{"formula": "SnAlRu2", "sg": "P4/mmm", "xc": "AM05", "density of states N(E) averaged over approximately EF ± 0.4 eV [states/eV per atom]": 0.523}
{"formula": "InPdAuLa", "sg": "R3m", "xc": "LAK", "remark": "doubtful: it includes the strain energy of another functional's geometry", "ΔEf [eV per atom]": -0.74}
{"formula": "SnTiCaBaO6", "sg": "F-43m", "xc": "rigid-ion Morse (force field)", "Hill shear modulus [GPa]": 88.01, "VRH-averaged elastic modulus E [GPa]": 223.6, "highest Γ-point phonon frequency of the simulation cell [cm-1]": 863.4, "Poisson's ratio (Hill)": 0.270, "longitudinal wave velocity of the polycrystalline aggregate [km/s]": 6.999, "polycrystalline shear wave velocity [km/s]": 3.928}
{"formula": "27R-SiC", "sg": "R3m", "xc": "SOGGA", "calculated direct band gap [eV]": 2.984, "expt.": "SiC (cubic, F-43m): smallest direct gap = 6.0 eV (300 K)"}